Computed values

Fe + Os system (two neutral atoms in free space), lowest electronic state found, classical scattering, repulsive part of the potential, vs. center-of-mass energy | scalar-relativistic PBE0 (remark: not checked against measurements) | momentum-transfer cross section at 100 eV 3.92 Å² | momentum-transfer cross section at 300 eV 2.63 Å² | momentum-transfer cross section at 1000 eV 1.55 Å² | momentum-transfer cross section at 3000 eV 0.869 Å²
an isolated pair of neutral Ar and Mn atoms, lowest electronic state found, classical scattering by the repulsive part of the potential, by centre-of-mass energy | scalar-relativistic CCSD(T) (remark: not checked against measurements) | momentum-transfer cross section at 100 eV 3.25 Å² | momentum-transfer cross section at 300 eV 1.85 Å² | momentum-transfer cross section at 1000 eV 0.947 Å² | momentum-transfer cross section at 3000 eV 0.442 Å²
an isolated pair of neutral Rb and Cd atoms, lowest electronic state found, classical scattering by the repulsive part of the potential, by centre-of-mass energy | scalar-relativistic ωB97M-V (remark: not checked against measurements) | momentum-transfer cross section at 100 eV 5.03 Å² | momentum-transfer cross section at 300 eV 3.14 Å² | momentum-transfer cross section at 1000 eV 1.77 Å² | momentum-transfer cross section at 3000 eV 0.924 Å²
Ti + Au system (two neutral atoms in free space), lowest electronic state found, classical scattering, repulsive part of the potential, vs. center-of-mass energy | scalar-relativistic LDA (remark: not checked against measurements) | momentum-transfer cross section at 100 eV 4.27 Å² | momentum-transfer cross section at 300 eV 2.75 Å² | momentum-transfer cross section at 1000 eV 1.56 Å² | momentum-transfer cross section at 3000 eV 0.841 Å²
Mg + Br system (two neutral atoms in free space), lowest electronic state found, classical scattering, repulsive part of the potential, vs. center-of-mass energy | scalar-relativistic ωB97M-V (remark: not checked against measurements) | momentum-transfer cross section at 100 eV 3.36 Å²
an isolated pair of neutral F and Na atoms, lowest electronic state found, classical scattering by the repulsive part of the potential, by centre-of-mass energy | scalar-relativistic MP2 (remark: not checked against measurements) | momentum-transfer cross section at 100 eV 1.90 Å² | momentum-transfer cross section at 300 eV 0.932 Å² | momentum-transfer cross section at 1000 eV 0.408 Å² | momentum-transfer cross section at 3000 eV 0.156 Å²
Sc + Ni system (two neutral atoms in free space), lowest electronic state found, classical scattering, repulsive part of the potential, vs. center-of-mass energy | scalar-relativistic r2SCAN (remark: not checked against measurements) | momentum-transfer cross section at 100 eV 2.97 Å² | momentum-transfer cross section at 300 eV 1.83 Å² | momentum-transfer cross section at 1000 eV 1.00 Å² | momentum-transfer cross section at 3000 eV 0.507 Å²
He + Y system (two neutral atoms in free space), lowest electronic state found, classical scattering, repulsive part of the potential, vs. center-of-mass energy | scalar-relativistic PBE0 (remark: not checked against measurements) | momentum-transfer cross section at 100 eV 1.68 Å² | momentum-transfer cross section at 300 eV 0.813 Å² | momentum-transfer cross section at 1000 eV 0.307 Å² | momentum-transfer cross section at 3000 eV 0.105 Å²
Ru + In system (two neutral atoms in free space), lowest electronic state found, classical scattering, repulsive part of the potential, vs. center-of-mass energy | scalar-relativistic CCSD(T) (remark: not checked against measurements; less sure, as one determinant describes the pair poorly) | momentum-transfer cross section at 100 eV 5.22 Å² | momentum-transfer cross section at 300 eV 3.32 Å²
B + O system (two neutral atoms in free space), lowest electronic state found, classical scattering, repulsive part of the potential, vs. center-of-mass energy | scalar-relativistic Hartree-Fock (remark: not checked against measurements) | momentum-transfer cross section at 100 eV 1.15 Å² | momentum-transfer cross section at 300 eV 0.567 Å² | momentum-transfer cross section at 1000 eV 0.195 Å² | momentum-transfer cross section at 3000 eV 0.0630 Å²
O + Ba system (two neutral atoms in free space), lowest electronic state found, classical scattering, repulsive part of the potential, vs. center-of-mass energy | scalar-relativistic LDA (remark: not checked against measurements) | momentum-transfer cross section at 100 eV 3.05 Å² | momentum-transfer cross section at 300 eV 1.91 Å² | momentum-transfer cross section at 1000 eV 0.930 Å² | momentum-transfer cross section at 3000 eV 0.428 Å²
Te + Hf system (two neutral atoms in free space), lowest electronic state found, classical scattering, repulsive part of the potential, vs. center-of-mass energy | scalar-relativistic LDA (remark: not checked against measurements) | momentum-transfer cross section at 100 eV 5.63 Å² | momentum-transfer cross section at 300 eV 3.62 Å² | momentum-transfer cross section at 1000 eV 2.06 Å² | momentum-transfer cross section at 3000 eV 1.16 Å²
Zr + Te system (two neutral atoms in free space), lowest electronic state found, classical scattering, repulsive part of the potential, vs. center-of-mass energy | scalar-relativistic CCSD(T) (remark: not checked against measurements; less sure, as one determinant describes the pair poorly) | momentum-transfer cross section at 100 eV 5.66 Å² | momentum-transfer cross section at 300 eV 3.49 Å² | momentum-transfer cross section at 1000 eV 1.90 Å² | momentum-transfer cross section at 3000 eV 1.02 Å²
Ca + Rb system (two neutral atoms in free space), lowest electronic state found, classical scattering, repulsive part of the potential, vs. center-of-mass energy | scalar-relativistic Hartree-Fock (remark: not checked against measurements) | momentum-transfer cross section at 100 eV 4.70 Å² | momentum-transfer cross section at 300 eV 2.62 Å² | momentum-transfer cross section at 1000 eV 1.25 Å² | momentum-transfer cross section at 3000 eV 0.597 Å²
an isolated pair of neutral S and Ti atoms, lowest electronic state found, classical scattering by the repulsive part of the potential, by centre-of-mass energy | scalar-relativistic ωB97M-V (remark: not checked against measurements) | momentum-transfer cross section at 100 eV 3.20 Å² | momentum-transfer cross section at 300 eV 1.91 Å² | momentum-transfer cross section at 1000 eV 0.886 Å² | momentum-transfer cross section at 3000 eV 0.391 Å²
an isolated pair of neutral Ni and Mo atoms, lowest electronic state found, classical scattering by the repulsive part of the potential, by centre-of-mass energy | scalar-relativistic r2SCAN (remark: not checked against measurements) | momentum-transfer cross section at 100 eV 3.70 Å² | momentum-transfer cross section at 300 eV 2.38 Å² | momentum-transfer cross section at 1000 eV 1.37 Å² | momentum-transfer cross section at 3000 eV 0.737 Å²
Mn + Cu system (two neutral atoms in free space), lowest electronic state found, classical scattering, repulsive part of the potential, vs. center-of-mass energy | scalar-relativistic r2SCAN (remark: not checked against measurements) | momentum-transfer cross section at 100 eV 3.26 Å² | momentum-transfer cross section at 300 eV 1.98 Å² | momentum-transfer cross section at 1000 eV 1.06 Å² | momentum-transfer cross section at 3000 eV 0.560 Å²
an isolated pair of neutral F and Au atoms, lowest electronic state found, classical scattering by the repulsive part of the potential, by centre-of-mass energy | scalar-relativistic r2SCAN (remark: not checked against measurements) | momentum-transfer cross section at 100 eV 3.20 Å² | momentum-transfer cross section at 300 eV 1.98 Å² | momentum-transfer cross section at 1000 eV 1.04 Å² | momentum-transfer cross section at 3000 eV 0.511 Å²
Ga + Nb system (two neutral atoms in free space), lowest electronic state found, classical scattering, repulsive part of the potential, vs. center-of-mass energy | scalar-relativistic PBE0 (remark: not checked against measurements) | momentum-transfer cross section at 100 eV 4.25 Å² | momentum-transfer cross section at 300 eV 2.62 Å² | momentum-transfer cross section at 1000 eV 1.43 Å² | momentum-transfer cross section at 3000 eV 0.768 Å²
an isolated pair of neutral V and Rh atoms, lowest electronic state found, classical scattering by the repulsive part of the potential, by centre-of-mass energy | scalar-relativistic LDA (remark: not checked against measurements) | momentum-transfer cross section at 100 eV 3.58 Å² | momentum-transfer cross section at 300 eV 2.35 Å² | momentum-transfer cross section at 1000 eV 1.35 Å² | momentum-transfer cross section at 3000 eV 0.702 Å²
Ba + Ir system (two neutral atoms in free space), lowest electronic state found, classical scattering, repulsive part of the potential, vs. center-of-mass energy | scalar-relativistic CCSD(T) (remark: not checked against measurements) | momentum-transfer cross section at 100 eV 5.58 Å² | momentum-transfer cross section at 300 eV 3.81 Å²
S + Te system (two neutral atoms in free space), lowest electronic state found, classical scattering, repulsive part of the potential, vs. center-of-mass energy | scalar-relativistic ωB97M-V (remark: not checked against measurements) | momentum-transfer cross section at 100 eV 4.45 Å² | momentum-transfer cross section at 300 eV 2.63 Å² | momentum-transfer cross section at 1000 eV 1.35 Å²
P + Zr system (two neutral atoms in free space), lowest electronic state found, classical scattering, repulsive part of the potential, vs. center-of-mass energy | scalar-relativistic LDA (remark: not checked against measurements) | momentum-transfer cross section at 100 eV 3.83 Å² | momentum-transfer cross section at 300 eV 2.31 Å² | momentum-transfer cross section at 1000 eV 1.12 Å² | momentum-transfer cross section at 3000 eV 0.533 Å²
I + Hf system (two neutral atoms in free space), lowest electronic state found, classical scattering, repulsive part of the potential, vs. center-of-mass energy | scalar-relativistic ωB97M-V (remark: not checked against measurements) | momentum-transfer cross section at 100 eV 5.89 Å² | momentum-transfer cross section at 300 eV 3.72 Å² | momentum-transfer cross section at 1000 eV 2.09 Å² | momentum-transfer cross section at 3000 eV 1.17 Å²